First-principles data

BaLaTcN4 (P21/m, #11) by r2SCAN shifted to the HSE06 gap => long-wavelength refractive index 2.46, ε_inf 6.05, index of refraction n for 589 nm light 2.62, optical birefringence (λ → ∞) 0.121, birefringence value (Δn) at λ = 589 nm 0.143, Abbe number 11
RbCeMnS3 (Cmcm, #63) by r2SCAN+rVV10 shifted to the HSE06 gap => long-wavelength refractive index 2.02, ε_inf 4.08, index of refraction n for 589 nm light 2.08, optical birefringence (λ → ∞) 0.155, birefringence value (Δn) at λ = 589 nm 0.184, Abbe number 22
SiOCl2 (P-1, #2) by r2SCAN+rVV10 shifted to the HSE06 gap => long-wavelength refractive index 1.61, ε_inf 2.60, index of refraction n for 589 nm light 1.63, optical birefringence (λ → ∞) 0.098, birefringence value (Δn) at λ = 589 nm 0.104, Abbe number 59
CdIr2O6 (P-31m, #162) by r2SCAN shifted to the HSE06 gap => long-wavelength refractive index 3.73, ε_inf 13.9, index of refraction n for 589 nm light 2.50, optical birefringence (λ → ∞) 1.924, birefringence value (Δn) at λ = 589 nm 1.941, direct absorption edge (α = 1 μm⁻¹) 1.35 eV
cubic Li3Sb by r2SCAN shifted to the HSE06 gap => long-wavelength refractive index 3.01, ε_inf 9.04, index of refraction n for 589 nm light 3.48, direct absorption edge (α = 1 μm⁻¹) 3.09 eV, calculated absorption onset energy minus bandgap 1.89 eV, direct absorption edge (α = 10 μm⁻¹) 3.23 eV
AlPS4 (P-1) by r2SCAN+rVV10 shifted to the HSE06 gap => long-wavelength refractive index 2.28, ε_inf 5.22, index of refraction n for 589 nm light 2.38, optical birefringence (λ → ∞) 0.299, birefringence value (Δn) at λ = 589 nm 0.349, Abbe number 19
TlErSnCl6 (P312, #149) by r2SCAN+rVV10 shifted to the HSE06 gap => long-wavelength refractive index 1.90, ε_inf 3.62, index of refraction n for 589 nm light 1.96, optical birefringence (λ → ∞) 0.054, birefringence value (Δn) at λ = 589 nm 0.061, Abbe number 21
BiMoO4F (P21/c, #14) by r2SCAN shifted to the HSE06 gap => long-wavelength refractive index 2.13, ε_inf 4.53, index of refraction n for 589 nm light 2.20, optical birefringence (λ → ∞) 0.074, birefringence value (Δn) at λ = 589 nm 0.084, Abbe number 21